First-principles data

According to r2SCAN meta-GGA, Pd segregated to the coincidence interface between Cu(111) and Al-terminated wurtzite AlN(0001) (one solute atom per 0.72 nm², matched at 13:9 surface cells, rotated by 13.9°, AlN strained by -2.2% and -2.2%) (remark: not checked against measurements; an idealized interface, with no sites tried inside the AlN; the conductor would break within itself first; includes a transfer of charge that parted faces wouldn't have) has a free-surface segregation energy from a substitutional site in bulk Cu (negative if bound) (solute on the AlN fracture surface) of -0.96 eV.
At the r2SCAN meta-GGA level, Al at the coincidence-site interface formed by joining Cu(111) to W(110) (one solute atom per 1.11 nm², matched at 10:8 surface cells, rotated by 5.3°, W strained by -0.3% and -2.3%) (remark: not checked against measurements; an idealized interface, with no sites tried inside the W; the conductor would break within itself first) shows a free-surface segregation energy from a substitutional site in bulk Cu (negative if bound) (solute on the Cu fracture surface) of -0.18 eV.
At the r2SCAN meta-GGA level, Be at the coincidence interface of Cu(111) with Ru(0001) (one solute atom per 0.72 nm², matched at 13:12 surface cells, rotated by 16.1°, Ru strained by -2.7% and -2.7%) (remark: not checked against measurements; an idealized interface, with no sites tried inside the Ru; the conductor would break within itself first) shows a free-surface segregation energy from a substitutional site in bulk Cu (negative if bound) (solute on the Cu fracture surface) of 0.01 eV.
At the r2SCAN meta-GGA level, As segregant at the N-terminated Cu(111)/TiN(111) coincidence interface (one solute atom per 0.66 nm², matched at 4:3 surface cells, rotated by 30°, TiN strained by -2.4% and -2.4%) (remark: not checked against measurements; an idealized interface, with no sites tried inside the TiN) shows a free-surface segregation energy from a substitutional site in bulk Cu (negative if bound) (solute on the Cu fracture surface) of -1.31 eV.
At the r²SCAN+rVV10 level, Ti at the coincidence interface of Cu(111) with two sheets of 2H-MoS2 (one solute atom per 1.04 nm², matched at 19:12 surface cells, rotated by 6.6°, MoS2 strained by -0.2% and -0.2%) (remark: not checked against measurements; an idealized interface, with no sites tried inside the MoS2) shows a free-surface segregation energy from a substitutional site in bulk Cu (negative if bound) (solute on the Cu fracture surface) of -0.12 eV.